{"compound": "wurtzite gallium nitride", "space_group": "P6_3mc", "system": "N interstitial next to a N interstitial, charge +1, C1 symmetry, atom: the other of the defect's two N, with 2 N and 1 Ga as neighbours", "method": "r²SCAN", "single-atom (Einstein) wavenumber (stiffest axis, with all other atoms held) [cm-1]": 1041, "single-atom (Einstein) wavenumber (middle axis, with all other atoms held) [cm-1]": 909, "single-atom (Einstein) wavenumber (softest axis, with all other atoms held) [cm-1]": 343}
{"compound": "α-cristobalite SiO2(101) with 4.9 single silanols per nm²", "system": "band of the O-H stretch of hydrogen-bonded OH bonded to Hf and Si (one mode per cell) at the reacting site after the step O-HfCl3* + H2 → O-HfHCl2* + HCl (earlier: HfCl4 binds at O-H and loses Cl as HCl), 1.6 nm² cell", "method": "GGA-PBEsol", "remark": "such values missed their lab check in r2SCAN+rVV10; the product may have lower forms", "harmonic wavenumber [cm-1]": 3202}
{"compound": "nickel monosilicide", "space_group": "Pnma", "system": "Pt-N complex (substitutional Pt and off-center substitutional N on two Ni sites), MnP type structure, 96-site supercell", "method": "r²SCAN", "remark": "not checked against measurements; may include binding to the vacancy beside N; only an order of magnitude, with no vibrational entropy", "log10 of the equilibrium pairing constant (the pairs' concentration over the product of the lone atoms', all per host atom, in dilute solution at 100 °C)": 5.1, "log10 of the equilibrium pairing constant (the pairs' concentration over the product of the lone atoms', all per host atom, in dilute solution at 400 °C)": 3.0}
{"compound": "reaction Rh(C2H4)2(Cp)* → Rh(cyclo[CCHCHCHCH])(C2H4)2* + H* on Rh(211) precovered with 7.9 O per nm²", "system": "1.78 nm² cell", "method": "rev-vdW-DF2", "remark": "the barrier may be too high, as the path starts above the reactants' lowest state", "C-H distance in the transition state (breaking bond) [Å]": 1.64, "magnitude of the transition state's imaginary frequency (rigid slab) [cm-1]": 658, "net Bader charge on the adsorbate in the transition state [e]": 0.12, "zero-point correction to the forward barrier [eV]": -0.18}
{"compound": "transition state of the gas-phase abstraction Mo(PhEt)2 + CH3 → Mo(cyclo[C(CHCH3)CHCHCHCHCH])(PhEt) + CH4", "system": "doublet path; PhEt: ethylbenzene", "method": "ωB97X-D3(BJ)", "C-H distance (breaking bond) [Å]": 1.30, "C-H Mayer bond order (breaking bond)": 0.53, "C-H distance (forming bond) [Å]": 1.40, "C-H Mayer bond order (forming bond)": 0.52}
{"compound": "polar Pca2₁ phase of HfO2 with 6.25 cat.% Er and compensating vacancies on 1.56% of O sites", "system": "clamped to the polar phase's (111) plane at -2% biaxial strain, in its own lowest orientation, one quasi-random Hf30Er2O63 cell", "method": "r²SCAN", "remark": "not checked against measurements", "energy relative to the polar Pca21 film [meV per formula unit]": -0.7}
{"compound": "tungsten disilicide", "space_group": "I4/mmm", "system": "paired W and Si vacancies", "method": "GGA-PBEsol", "remark": "not checked against measurements; may not be converged with the cell's size", "binding energy (positive if they attract) (Si vacancy and W vacancy) [eV]": 0.35}
{"compound": "ditantalum nitride", "space_group": "P-31m", "system": "Br_i migration, in the fastest direction, within the (001) plane", "method": "PBEsol + harmonic transition-state theory on rescaled r2SCAN geometries and vibrations", "remark": "not checked against measurements; the lowest interstitial has a host atom off its site, which may take a high barrier to reach; in the undisturbed crystal it would dissolve less, bind to vacancies more strongly and perhaps move faster; the small cell strains the interstitial, raising its energy; the small cell strains the saddle, raising its energy; most of the impurity would be trapped at vacancies, so a measured diffusivity would be lower; reaching this path from the most stable site may cost more", "log10 of the diffusivity in m²/s (100 °C)": -14.7, "log10 of the diffusivity in m²/s (400 °C)": -11.5, "log10 of the diffusivity in m²/s (800 °C)": -10.1, "activation energy of diffusion (Arrhenius slope at 400 °C) [eV]": 0.53, "log10 of the diffusion prefactor D0 in m²/s (400 °C)": -7.6}
{"compound": "Si-H bond of Si(SiH3)2F-H, a model cluster for silicon, oxidized by aqueous H2O2 in the presence of F⁻", "system": "3 further explicit waters, etchant at 1 mol/L, its parts already together, multistep oxidation", "method": "r2SCAN-D4/SMD//B3LYP-D4", "remark": "this method missed its lab check", "Gibbs energy of the reactant complex relative to the separated reactants (25 °C) [kJ/mol]": 17.3, "Gibbs energy of the intermediate relative to the separated reactants (adduct, 25 °C) [kJ/mol]": 12.5, "Gibbs energy of the second transition state relative to the separated reactants (H-O forms, Si-H breaks, O-O breaks and H transfer, 25 °C) [kJ/mol]": 28.6, "Gibbs energy of the product complex relative to the separated reactants (25 °C) [kJ/mol]": -436.0}
{"compound": "added rhodium atom in amorphous silicon oxycarbide with 9% C and no H", "system": "charge -1, mean over cells' lowest sites", "method": "r²SCAN", "remark": "this method missed its lab check; the glass is a bond-switching model", "distance from Rh to its nearest atom [Å]": 2.11}
{"compound": "amorphous indium gallium zinc oxide with an atomic ratio of In:Ga:Zn = 3:2:1", "system": "In atom (bonded to 6 O; 3.47 Å from the defect) at interstitial H (charge -1; as H on metal; nearest metals In at 1.8 Å, Ga at 2.4 Å, Ga at 2.9 Å, In at 2.9 Å and Zn at 3.0 Å)", "method": "r²SCAN", "remark": "such values missed their lab check, which had only other elements; a learned potential made the glass; usually not the lowest form at this charge", "quadrupole coupling C_Q of ¹¹⁵In [MHz]": -160, "field-gradient asymmetry η": 0.44}
{"compound": "H interstitial in amorphous In-Hf-O (In:Hf = 5:1)", "system": "mean over sites", "method": "HSE", "remark": "a learned potential made the glass; not checked against measurements; in r2SCAN it would probably ionise first at some sites", "lowest single-hop barrier (charge -1, H moves among the metals) [eV]": 0.88}